Calculations on Sr₂Ti₇O₁₆ (space group #148) with r²SCAN yield a bulk modulus K of 207 GPa. Calculations on HfZr3Nb8 (space group R3m) with r²SCAN yield a bulk modulus K of 143 GPa. Calculations on YGaSi (space group #156) with r²SCAN yield a bulk modulus K of 77 GPa. Calculations on Ga4Sb3As (space group P-43m) with r2SCAN+rVV10 yield a bulk modulus K of 59 GPa.